First-principles data

When Mo(NH3)F4* → Mo(NH3)F3* + F* on the Mo/N-terminated β-Mo2N(001) surface is calculated with rev-vdW-DF2, the Mo-F distance in the transition state (breaking bond) is 2.75 Å, the magnitude of the transition state's imaginary frequency (rigid slab) is 178 cm-1, the net Bader charge on the adsorbate in the transition state is -1.39 e and the zero-point correction to the forward barrier is -0.03 eV.
When splitting of Mo(PF2)(PF3)2* into co-products Mo(PF2)(PF3)* and PF3* on the (110) face of molybdenum is calculated with rev-vdW-DF2 (remark: further bonds break past the saddle), the Mo-F distance in the transition state (breaking bond) is 2.53 Å, the magnitude of the transition state's imaginary frequency (rigid slab) is 35 cm-1, the net Bader charge on the adsorbate in the transition state is -1.19 e and the zero-point correction to the forward barrier is -0.02 eV.